Calculated properties

hydroxylated monoclinic ZrO2 (001) slab, 7.5 bridging OH per nm², 1.9 OH per nm² replaced by Cl, 1.07 nm^2 surface supercell | r²SCAN+rVV10 (remark: from a provisional projection) | mean ICOHP of the intact back bonds to O before the modification (surface Zr bonded to 1 Cl of the added atoms) -4.35 eV | mean ICOHP of the intact back bonds to O after the modification (surface Zr bonded to 1 Cl of the added atoms) -4.42 eV
initially clean monoclinic WO3(001) with 2.8 O per nm² each replaced by 2 F, 1.08 nm^2 surface supercell | r²SCAN+rVV10 (remark: from a provisional projection) | mean ICOHP of the intact back bonds to O before the modification (surface W bonded to 1 F of the added atoms) -6.81 eV | mean ICOHP of the intact back bonds to O after the modification (surface W bonded to 1 F of the added atoms) -7.00 eV
initially clean amorphous Al2O3 with 5.4 O atoms per nm² replaced by S, 1.11 nm^2 surface supercell | r²SCAN+rVV10 (remark: a rebuilt layer, which a real surface needn't reach; from a provisional projection; one patch of a glass that a learned potential made) | mean ICOHP of the intact back bonds to O before the modification (surface Al bonded to 1 S of the added atoms) -5.77 eV | mean ICOHP of the intact back bonds to O after the modification (surface Al bonded to 1 S of the added atoms) -5.39 eV
hexagonal La2O3(0001), originally bare, after O-to-F substitution of 3.3 O per nm² at 2 F per replaced O, 1.20 nm^2 surface supercell | r²SCAN+rVV10 (remark: a rebuilt layer, which a real surface needn't reach; from a provisional projection) | mean ICOHP of the intact back bonds to O before the modification (surface La bonded to 3 F of the added atoms) -2.75 eV | mean ICOHP of the intact back bonds to O after the modification (surface La bonded to 3 F of the added atoms) -4.33 eV